Computed values

Formula & Symmetry & Method & E_f [eV atom⁻¹] \\
\hline
ordered W₀.₁₂₅Mo₀.₈₇₅N & Cm, monoclinic & revPBE & -0.47 \\